Calculated properties

amorphous In-Ga-Zn oxide (In:Ga:Zn = 1:3:2), In atom (bonded to 6 O; 3.99 Å from the defect) at interstitial H (charge -1; as H on metal; nearest metals Zn at 1.7 Å, Zn at 1.7 Å, Ga at 2.6 Å, Ga at 3.0 Å and Zn at 3.6 Å)
functional: r²SCAN
remark: not checked against measurements; a learned potential made the glass; usually not the lowest form at this charge; without the cell's charged background, about 0.2 eV higher per unit of positive charge; with the core hole its sign may differ
ΔE$_B$(In 1s, initial state) with respect to the pristine-film In average: 0.28 eV
initial-state In 1s core-level binding energy shift relative to the same atom in the defect-free structure: 0.05 eV

indium zinc oxide (amorphous, 5 In per 1 Zn), In atom (neighbours O at 2.16, 2.16, 2.24, 2.25 and 2.34 Å; H at 1.87 Å; nearest metal Zn at 3.15 Å; 1.87 Å from the defect) at an O vacancy holding two H (charge 0; as two H on metals; the missing O was bonded to 3 In; nearest metals In at 1.8 Å, In at 2.2 Å, In at 2.3 Å, In at 3.1 Å and In at 3.3 Å)
functional: r²SCAN
remark: not checked against measurements; a learned potential made the glass; includes a lasting rearrangement of the glass; with the core hole its sign may differ
ΔE$_B$(In 1s, initial state) with respect to the pristine-film In average: 0.39 eV
initial-state In 1s core-level binding energy shift relative to the same atom in the defect-free structure: 0.14 eV